rev-vdW-DF2 run on SiH2F2 bound to the Si-terminated (210) face of HfSi (unit cell with b < c < a) (remark: this method missed its lab check on binding energies; some starts fell apart, so it may be short-lived) finished: adsorption free energy in the harmonic approximation at 200 °C and 10 Pa = -0.09 eV, adsorption free energy in the harmonic approximation at 300 °C and 10 Pa = 0.17 eV, adsorption free energy in the harmonic approximation at 400 °C and 10 Pa = 0.43 eV